Computed values

Q: What does LAK on r²SCAN geometries give for an O atom (bonded to 2 In and 1 Ga; 3.66 Å from the defect) at an O vacancy holding one H (charge -1; as H on metal; the missing O was bonded to 2 In and 1 Ga; nearest metals Ga at 1.6 Å, In at 1.6 Å, In at 2.8 Å, Ga at 3.2 Å and Zn at 3.5 Å) in amorphous In-Ga-Zn oxide (In:Ga:Zn = 2:1:2) (remark: such values missed their lab check; a learned potential made the glass; it may ionize in a larger cell; metals trap two of the electrons, and in HSE06 such forms are almost never as stable as charge +1)?
A: The ¹⁷O NMR quadrupolar coupling parameter C_Q is 5.05 MHz.

Q: What does HSE06 on r²SCAN geometries give for an O atom (bonded to 2 In and 2 Zn; 3.36 Å from the defect) at an O vacancy with one H 3.7 Å away (charge +1; as H on metal; the missing O was bonded to 3 In and 1 Zn; the metals nearest to the vacant site are Zn at 1.6 Å, In at 2.1 Å, In at 2.6 Å, Zn at 3.0 Å and In at 3.0 Å) in amorphous phase of In-Ga-Zn-O with 5:1:3 cation stoichiometry (remark: such values missed their lab check; a learned potential made the glass)?
A: The ¹⁷O NMR quadrupolar coupling parameter C_Q is 1.44 MHz.

Q: What does r²SCAN with semicore states give for an O atom (bonded to 3 In at 2.08 to 2.13 Å) in amorphous phase of In-Ga-Zn-O with 4:1:1 cation stoichiometry (defect-free quenched configuration #5) (remark: such values missed their lab check; a learned potential made the glass)?
A: The ¹⁷O NMR quadrupolar coupling parameter C_Q is 4.46 MHz.

Q: What does r²SCAN give for an O atom (neighbours Ga at 1.81 Å (which has 4 O), Ga at 1.85 Å (4 O), In at 2.52 Å (6 O); 2.66 Å from the defect) at interstitial H (charge -1; as H on metal; nearest metals Zn at 1.6 Å, Ga at 2.2 Å, Ga at 2.6 Å, Ga at 3.0 Å and Zn at 3.1 Å) in amorphous phase of In-Ga-Zn-O with 1:1:4 cation stoichiometry (remark: such values missed their lab check; a learned potential made the glass; usually not the lowest form at this charge; includes a lasting rearrangement of the glass)?
A: The ¹⁷O NMR quadrupolar coupling parameter C_Q is 4.11 MHz and the asymmetry parameter of the nuclear quadrupole interaction is 0.67.

Task: estimate the LAK on r²SCAN geometries result for an O atom (bonded to 2 In and 1 Ga; to 3 In and 1 Ga without the defect; 2.89 Å from the defect) at an O vacancy holding one H (charge -1; as H on metal; the missing O was bonded to 1 In and 2 Ga; nearest metals Ga at 1.7 Å, In at 2.0 Å, Ga at 3.0 Å, Ga at 3.5 Å and Ga at 3.5 Å) in non-crystalline In-Ga oxide of metal composition In:Ga = 1:1 (remark: such values missed their lab check; a learned potential made the glass; it may ionize in a larger cell; metals trap two of the electrons, and in HSE06 such forms are almost never as stable as charge +1; includes a lasting rearrangement of the glass).
Answer: ¹⁷O NMR quadrupolar coupling parameter C_Q 4.17 MHz

Q: What does HSE06 on r²SCAN geometries give for an O atom (bonded to 2 In and 2 Zn; 3.41 Å from the defect) at an O vacancy (charge 0; the missing O was bonded to 3 In and 1 Zn; nearest metals In at 2.0 Å, In at 2.1 Å, In at 2.5 Å, Zn at 2.8 Å and In at 3.0 Å) in non-crystalline In-Zn oxide of metal composition In:Zn = 2:1 (remark: such values missed their lab check; a learned potential made the glass; it may ionize in a larger cell; the sign means little, as η is near 1)?
A: The ¹⁷O NMR quadrupolar coupling parameter C_Q is -2.65 MHz.

Task: estimate the LAK on r²SCAN geometries result for an O atom (bonded to 4 Zn; 3.70 Å from the defect) at an O vacancy holding one H (charge +1; as H on metal; the missing O was bonded to 1 Ga and 2 Zn; nearest metals Zn at 1.7 Å, Zn at 1.8 Å, Ga at 2.9 Å, Zn at 3.0 Å and Zn at 3.5 Å) in non-crystalline Ga-Zn oxide of metal composition Ga:Zn = 1:5 (remark: such values missed their lab check; a learned potential made the glass).
Answer: ¹⁷O NMR quadrupolar coupling parameter C_Q 2.35 MHz

Q: What does r²SCAN give for an O atom (neighbours Zn at 1.94 Å (which has 4 O), Zn at 2.04 Å (4 O), In at 2.17 Å (6 O), In at 2.45 Å (4 O); 3.85 Å from the defect) at an O vacancy (charge 0; the missing O was bonded to 1 In and 2 Zn; nearest metals Zn at 1.7 Å, In at 1.8 Å, Zn at 2.3 Å, Zn at 3.4 Å and Zn at 3.5 Å) in non-crystalline In-Zn oxide of metal composition In:Zn = 1:1 (remark: such values missed their lab check; a learned potential made the glass; the structure isn't a minimum in HSE06)?
A: The ¹⁷O NMR quadrupolar coupling parameter C_Q is -2.32 MHz and the asymmetry parameter of the nuclear quadrupole interaction is 0.46.

Q: What does r²SCAN with semicore states give for an O atom (bonded to 1 In and 3 Zn at 1.98 to 2.20 Å) (the higher in coupling of 2 such) in amorphous In-Zn oxide (In:Zn = 1:3) (defect-free, quenched sample 7) (remark: such values missed their lab check; a learned potential made the glass)?
A: The ¹⁷O NMR quadrupolar coupling parameter C_Q is 3.52 MHz.

Q: What does HSE06 on r²SCAN geometries give for an O atom (bonded to 2 In and 1 Ga; 2.82 Å from the defect) at an O vacancy holding one H (charge -1; as H on metal; the missing O was bonded to 2 In, 1 Ga and 1 Zn; nearest metals In at 1.7 Å, Zn at 2.2 Å, Ga at 2.3 Å, In at 3.1 Å and Ga at 3.4 Å) in amorphous phase of In-Ga-Zn-O with 2:3:1 cation stoichiometry (remark: such values missed their lab check; a learned potential made the glass; it may ionize in a larger cell; metals trap two of the electrons, and in HSE06 such forms are almost never as stable as charge +1; the sign means little, as η is near 1)?
A: The ¹⁷O NMR quadrupolar coupling parameter C_Q is 5.17 MHz.

Q: What does r²SCAN with semicore states give for an O atom (bonded to 2 Ga and 1 Zn at 1.82 to 1.95 Å) in amorphous In-Ga-Zn oxide (In:Ga:Zn = 1:3:6) (defect-free, quenched sample 6) (remark: such values missed their lab check; a learned potential made the glass)?
A: The ¹⁷O NMR quadrupolar coupling parameter C_Q is 4.04 MHz.

Task: estimate the r²SCAN with semicore states result for an O atom (bonded to 3 Ga and 1 Zn at 1.89 to 2.35 Å) in amorphous phase of In-Ga-Zn-O with 3:2:1 cation stoichiometry (defect-free quenched configuration #4) (remark: such values missed their lab check; a learned potential made the glass).
Answer: ¹⁷O NMR quadrupolar coupling parameter C_Q 4.30 MHz